At the r²SCAN level, the Y-Ir-Zn compound Y₆Ir₅Zn (Immm) shows a Bader partial charge averaged over Y sites of 1.67 e, a Bader partial charge averaged over Ir sites of -1.86 e and a Bader partial charge averaged over Zn sites of -0.69 e.
At the r²SCAN level, Nb₃B₂ (niobium boride) (P4/mbm) shows a Bader partial charge averaged over Nb sites of 0.86 e and a Bader partial charge averaged over B sites of -1.30 e.
According to r²SCAN, YCuZnGa2 (I-4m2) has a Bader partial charge averaged over Y sites of 1.69 e, a Bader partial charge averaged over Cu sites of -0.42 e, a Bader partial charge averaged over Zn sites of -0.17 e and a Bader partial charge averaged over Ga sites of -0.55 e.
At the r²SCAN level, RbV₂O₄(IO₃)₃ (Ima2) shows a Bader partial charge averaged over Rb sites of 0.92 e, a Bader partial charge averaged over V sites of 2.34 e, a Bader partial charge averaged over I sites of 2.74 e and a Bader partial charge averaged over O sites of -1.06 e.
At the r²SCAN+rVV10 level, BaSrPbCl6 (P-31c) shows a Bader partial charge averaged over Ba sites of 1.64 e, a Bader partial charge averaged over Sr sites of 1.63 e, a Bader partial charge averaged over Pb sites of 1.34 e and a Bader partial charge averaged over Cl sites of -0.77 e.
At the r²SCAN level, K₃V(O₂)₄ (potassium tetraperoxovanadate) (I-42m) shows a Bader partial charge averaged over K sites of 0.88 e, a Bader partial charge averaged over V sites of 2.25 e and a Bader partial charge averaged over O sites of -0.61 e.
At the r²SCAN level, CaY₂Se₃ (calcium yttrium selenide) (P-3m1) shows a Bader partial charge averaged over Ca sites of 1.47 e, a Bader partial charge averaged over Y sites of 1.70 e and a Bader partial charge averaged over Se sites of -1.62 e.
According to r²SCAN+rVV10, BaCaMgP₂ (barium calcium magnesium phosphide) (Cmc2₁) has a Bader partial charge averaged over Ba sites of 1.34 e, a Bader partial charge averaged over Ca sites of 1.40 e, a Bader partial charge averaged over Mg sites of 1.57 e and a Bader partial charge averaged over P sites of -2.16 e.
At the r²SCAN level, the Y-Mg-Cu compound YMg₃Cu₈ (R3m) shows a Bader partial charge averaged over Y sites of 1.55 e, a Bader partial charge averaged over Mg sites of 1.54 e and a Bader partial charge averaged over Cu sites of -0.77 e.
At the r²SCAN level, the Y-Mg-Cu compound Y₃MgCu₃ (Cmcm) shows a Bader partial charge averaged over Y sites of 1.46 e, a Bader partial charge averaged over Mg sites of 1.06 e and a Bader partial charge averaged over Cu sites of -1.81 e.
At the r²SCAN level, BaDyIO₆ (P312) shows a Bader partial charge averaged over Ba sites of 1.71 e, a Bader partial charge averaged over Dy sites of 2.22 e, a Bader partial charge averaged over I sites of 3.64 e and a Bader partial charge averaged over O sites of -1.26 e.
At the r²SCAN level, SrCe₂Se₂F₄ (I4/mmm) shows a Bader partial charge averaged over Sr sites of 1.72 e, a Bader partial charge averaged over Ce sites of 2.01 e, a Bader partial charge averaged over Se sites of -1.17 e and a Bader partial charge averaged over F sites of -0.85 e.
According to r²SCAN, Sr₂Au₄GeSi₃ (P-4m2) has a Bader partial charge averaged over Sr sites of 1.43 e, a Bader partial charge averaged over Au sites of -1.01 e, a Bader partial charge averaged over Ge sites of 0.17 e and a Bader partial charge averaged over Si sites of 0.33 e.
At the r²SCAN level, the Sc-Pd-Ga compound ScPdGa₂ (Cmcm) shows a Bader partial charge averaged over Sc sites of 1.58 e, a Bader partial charge averaged over Pd sites of -1.24 e and a Bader partial charge averaged over Ga sites of -0.17 e.
According to r²SCAN, the Pd-Zn-Al compound Pd₃Zn₂Al (Cmmm) has a Bader partial charge averaged over Pd sites of -0.94 e, a Bader partial charge averaged over Zn sites of 0.46 e and a Bader partial charge averaged over Al sites of 1.89 e.
At the r²SCAN level, Ni6Ge5 (C2/m) shows a Bader partial charge averaged over Ni sites of -0.12 e and a Bader partial charge averaged over Ge sites of 0.14 e.